{"compound": "CaNbO₂N", "space_group": "Pmc2₁, no. 26", "method": "r2SCAN meta-GGA", "enthalpy of formation [eV per atom]": -2.54}
{"compound": "WMo₃", "space_group": "Immm, no. 71", "method": "r2SCAN meta-GGA", "cell volume per atom [A^3/atom]": 15.7}